Calculated properties

FeCoAl2 [I41/amd, No. 141] was studied in MACE-MPA-0 (machine-learned potential), where its ΔHf equals -0.48 eV atom⁻¹.

LaLuAl2O6 [P4/mmm, No. 123] was studied in HSE06+BSE, where its refractive index at 589 nm including excitonic effects equals 2.171.

Co5Al3 [P3m1] was studied in PET-OMat-S (machine-learned potential), where its ΔHf equals -0.06 eV atom⁻¹.

Within PBEsol, CsSrBi [P4/nmm, No. 129] (remark: doubtful) is found to have a mh* (harmonic average over directions) of 0.916 m₀.